Pd$_6$MoMg (P4/mmm), neutral Pd monovacancy (next to 2 Mg, 2 Mo and 8 Pd), 32 atoms per supercell
functional: DFT-r2SCAN
average outward relaxation of the first-neighbor shell around the defect: -0.045 angstrom
maximum displacement of a host atom from its unrelaxed position: 0.122 angstrom

SrRh6SiAs3 (P-6m2), neutral As vacancy, 33-atom cell
functional: DFT-r2SCAN
average outward relaxation of the first-neighbor shell around the defect: 0.048 angstrom
maximum displacement of a host atom from its unrelaxed position: 0.169 angstrom

Ni$_3$Pd$_3$FeMn (P4mm), neutral Fe antisite on the Ni site (next to 2 Fe, 2 Mn, 6 Ni and 2 Pd), 32 atoms per supercell
functional: DFT-r2SCAN
average outward relaxation of the first-neighbor shell around the defect: 0.013 angstrom
maximum displacement of a host atom from its unrelaxed position: 0.044 angstrom

Ti2IrRh9 (P4/mmm), neutral Rh-on-Ir antisite, 48-atom cell
functional: DFT-r2SCAN
average outward relaxation of the first-neighbor shell around the defect: 0.005 angstrom
maximum displacement of a host atom from its unrelaxed position: 0.013 angstrom

BiIn$_2$NiPd (P3m1), neutral In antisite on the Pd site, 30 atoms per supercell
functional: DFT-r2SCAN
average outward relaxation of the first-neighbor shell around the defect: 0.060 angstrom
maximum displacement of a host atom from its unrelaxed position: 0.217 angstrom

InCoRhTi (I$\bar{4}$m2), neutral Rh antisite on the Ti site, 32 atoms per supercell
functional: DFT-r2SCAN
average outward relaxation of the first-neighbor shell around the defect: 0.003 angstrom
maximum displacement of a host atom from its unrelaxed position: 0.024 angstrom

Zn$_3$IrSc$_4$ (P4/mmm), neutral Ir monovacancy, 32 atoms per supercell
functional: DFT-r2SCAN
average outward relaxation of the first-neighbor shell around the defect: 0.026 angstrom
maximum displacement of a host atom from its unrelaxed position: 0.031 angstrom

Ag$_5$Pd$_2$ (C2/m), neutral Pd antisite on the Ag site (site 1 of 3), 28 atoms per supercell
functional: DFT-r2SCAN
average outward relaxation of the first-neighbor shell around the defect: -0.016 angstrom
maximum displacement of a host atom from its unrelaxed position: 0.023 angstrom